First-principles data

[r2SCAN+rVV10] bare Mo(110) surface, gain peak (mostly the C-H stretch of CH2 bonded to three Mo) in the infrared difference spectrum (after less before, reacting groups only, field normal to the surface, 20 cm-1 line width) of the step Me* → CH2* + H* (earlier: Me is adsorbed alone), 1.1 nm² supercell (remark: such values missed their lab check in r2SCAN+rVV10; the product may have lower forms): vibrational frequency in the harmonic approximation = 3035 cm^-1